{"formula": "wurtzite AlN", "sg": "P63mc", "case": "Hf on Al's site next to Li on Al's site, charge +1, spin 1, about Cs symmetry, nucleus: Al with 4 N at 1.87 to 1.91 Å, 1.91 Å from the atom with the most spin, mean of 2 alike", "xc": "HSE06", "remark": "the isotropic part lacks core polarization", "²⁷Al principal hyperfine constant Aii (smallest in magnitude) [MHz]": -10.6, "principal ²⁷Al hyperfine coupling of second-largest magnitude [MHz]": -12.8, "principal ²⁷Al hyperfine coupling of largest magnitude [MHz]": -13.1}